Computed values

[HSE06] Hf2ZrN2 (hafnium zirconium nitride) in No. 160: calculated electronic band gap = 0.00 eV